Computed values

crystal, case, theory, remark, result
"OH-terminated m-HfO2(-111) (terminal OH: 2.3 nm⁻², bridging OH: 2.3 nm⁻²)", "F atom (bonded to N; one of 3 alike) of intact adsorbed NF3, adsorption density 0.76 nm⁻²", r²SCAN ΔSCF on r²SCAN+rVV10 geometries, "not checked against measurements; at best metastable, as a reacted form is lower", initial-state part of the F 1s shift (relative to F bonded to N in gaseous NF3) 0.54 eV
bare β-Si3N4(0001), "F atom (in F4W; bonded to W; one of 3 alike) of reacted WF6 (split into F4W (on N and Si) and 2 × F (on Si)), coverage 0.67 per nm²", r²SCAN ΔSCF on r²SCAN+rVV10 geometries, "not checked against measurements; the surface is metastable, as it has a lower form; other products may be lower", initial-state part of the F 1s shift (relative to F bonded to W in gaseous WF6) 0.43 eV